Calculated properties

Q: What does HSE06 give for interstitial Fe next to interstitial H in diamond cubic Si in Fd-3m (charge 0, spin 3/2, about Cs symmetry, nucleus: Si with 4 Si at 2.34 to 2.42 Å and 1 Fe at 2.49 Å, 2.49 Å from the atom with the most spin) (remark: the isotropic part lacks core polarization)?
A: The ²⁹Si A-tensor principal component of least magnitude is 3.37 MHz, the ²⁹Si A-tensor principal component of second-largest magnitude is 3.72 MHz and the largest-magnitude principal component of A(²⁹Si) is 6.72 MHz.

Task: estimate the HSE06 result for P(N) in β-Si3N4 (charge +1, spin 1/2, on the N site with 3 Si at a mean 1.73 Å, about C3h symmetry, nucleus: Si with 4 N at 1.72 to 1.73 Å, 4.38 Å from the atom with the most spin, mean of 6 alike) (remark: this charge is never the stable one; the isotropic part lacks core polarization).
Answer: ²⁹Si A-tensor principal component of least magnitude -0.32 MHz, ²⁹Si A-tensor principal component of second-largest magnitude -0.42 MHz and largest-magnitude principal component of A(²⁹Si) -1.07 MHz

Q: What does HSE06 give for Y(Si) in quartz (SiO2) in #154 (charge 0, spin 1/2, about C1 symmetry, nucleus: Si with 4 O at 1.60 to 1.67 Å, 1.67 Å from the atom with the most spin) (remark: the isotropic part lacks core polarization)?
A: The ²⁹Si A-tensor principal component of least magnitude is 36.9 MHz, the ²⁹Si A-tensor principal component of second-largest magnitude is 39.4 MHz and the largest-magnitude principal component of A(²⁹Si) is 39.8 MHz.

Task: estimate the HSE06 result for interstitial O in 4H-SiC in P63mc (4H polytype, charge +1, spin 1/2, about Cs symmetry, nucleus: Si with 1 O at 1.76 Å and 3 C at 1.83 to 1.86 Å, 2.55 Å from the atom with the most spin, mean of 2 alike) (remark: the isotropic part lacks core polarization).
Answer: ²⁹Si A-tensor principal component of least magnitude -20.6 MHz, ²⁹Si A-tensor principal component of second-largest magnitude -20.9 MHz and largest-magnitude principal component of A(²⁹Si) -26.0 MHz

Task: estimate the HSE06 result for F on O's site next to a vacancy of N in Si2N2O in Cmc21 (charge -1, spin 1/2, about C1 symmetry, nucleus: Si with 1 F at 1.68 Å, 2 N at 1.82 Å and 1 Si at 2.51 Å, with the most spin) (remark: the isotropic part lacks core polarization).
Answer: ²⁹Si A-tensor principal component of least magnitude -226 MHz, ²⁹Si A-tensor principal component of second-largest magnitude -236 MHz and largest-magnitude principal component of A(²⁹Si) -318 MHz